First-principles data

formula; symmetry; functional; volume [Å³ per atom]
CdBe5S4Te2; P3m1; r²SCANh; 18.8